Simulation summary

We ran MS2 on Cs4Ba3Na5 [Amm2] (remark: doubtful: it includes the strain energy of another functional's geometry) and found that its enthalpy of mixing ΔH_mix from the P63/mmc end members CsBa2 and CsNa2 is 36.40 meV per atom.